Computed values

Q: What does HSE12 give for NbWC2 in #44?
A: The calculated band gap is 0.0 eV.

Q: What does DFT (PBEsol) give for Nb5Pt in #65?
A: The calculated band gap is 0.0 eV.

Task: estimate the HSE12s result for Sc2RuCo(110) surface in #225 (t_film = 4.4 Å).
Answer: calculated band gap 0.0 eV

Q: What does HSE06+D3(BJ) give for a two-dimensional crystal of Hf3Ti2S10 in #12 (1 monolayer)?
A: The calculated band gap is 1.4 eV.

Task: estimate the HSE06 hybrid DFT result for Hf2V2C3(001) surface in #12 (t_film = 14.9 Å).
Answer: calculated band gap 0.0 eV

Task: estimate the HISS+SOC result for Pb5S3SeTe(100) surface in #44 (t_film = 8.5 Å).
Answer: calculated band gap 0.8 eV

Task: estimate the HSE06 hybrid DFT result for a (100)-oriented film of Sc6CN2 (roughly 14 angstroms thick, using the ordered phase's crystallographic axes).
Answer: calculated band gap 0.0 eV

Q: What does SCAN+rVV10 give for CaZn3Ga in #107?
A: The calculated band gap is 0.0 eV.